Computed values

- SnO2 (space group P42/mnm) with 3.12% of the Sn atoms replaced by Ta (8.6×10²⁰ cm⁻³), neutral dopants in a periodic supercell, undoped r2SCAN lattice parameters, without SOC: r2SCAN (remark: not checked against measurements) mean energy of the lowest Ta d level in the conduction band (above the valence band edge) 3.33 eV, bottom of the lowest Ta d level in the conduction band (above the valence band edge) 3.24 eV, top of the lowest Ta d level in the conduction band (above the valence band edge) 3.38 eV, filling of the lowest Ta d level in the conduction band 0.0 %, share on Ta of the lowest Ta d level in the conduction band 60 %
- SnO2 (P42/mnm) with Ta on 6.25% of the Sn sites (1.7×10²¹ cm⁻³), periodic array of neutral dopants, at the undoped r2SCAN lattice, no spin-orbit coupling: TASK on r2SCAN geometries (remark: not checked against measurements; dopant states pin the Fermi level, so the carrier count is an estimate) mean energy of the lowest Ta d level in the conduction band (above the valence band edge) 4.15 eV, bottom of the lowest Ta d level in the conduction band (above the valence band edge) 3.88 eV, top of the lowest Ta d level in the conduction band (above the valence band edge) 4.22 eV, filling of the lowest Ta d level in the conduction band 10 %, share on Ta of the lowest Ta d level in the conduction band 60 %
- SnO2 (P42/mnm) with Ta on 2.08% of the Sn sites (5.7×10²⁰ cm⁻³), periodic array of neutral dopants, at the undoped r2SCAN lattice, no spin-orbit coupling: r2SCAN (remark: not checked against measurements) mean energy of the lowest Ta d level in the conduction band (above the valence band edge) 3.27 eV, bottom of the lowest Ta d level in the conduction band (above the valence band edge) 3.18 eV, top of the lowest Ta d level in the conduction band (above the valence band edge) 3.43 eV, filling of the lowest Ta d level in the conduction band 0.0 %, share on Ta of the lowest Ta d level in the conduction band 52 %
- SnO2:Ta (P42/mnm, 4.17% of the Sn sublattice, [Ta] = 1.1×10²¹ cm⁻³), neutral dopants in a periodic supercell, undoped r2SCAN lattice parameters, without SOC: HSE06 on r2SCAN geometries (remark: not checked against measurements) mean energy of the lowest Ta d level in the conduction band (above the valence band edge) 4.58 eV, bottom of the lowest Ta d level in the conduction band (above the valence band edge) 4.55 eV, top of the lowest Ta d level in the conduction band (above the valence band edge) 4.60 eV, filling of the lowest Ta d level in the conduction band 0.0 %, share on Ta of the lowest Ta d level in the conduction band 60 %
- Ta-doped In2O3 (Ia-3, 6.25% of In sites substituted, 1.9×10²¹ cm⁻³), neutral dopants periodically arranged on sites of symmetry 2 with 6-fold oxygen coordination, undoped lattice constants from r2SCAN, SOC omitted: r2SCAN (remark: not checked against measurements; another form is close in energy, and other methods may prefer it; its carriers just fill a band of the ordered array, and might be free in a random alloy) mean energy of the lowest Ta d level in the conduction band (above the valence band edge) 4.38 eV, bottom of the lowest Ta d level in the conduction band (above the valence band edge) 4.08 eV, top of the lowest Ta d level in the conduction band (above the valence band edge) 4.53 eV, filling of the lowest Ta d level in the conduction band 0.0 %, share on Ta of the lowest Ta d level in the conduction band 50 %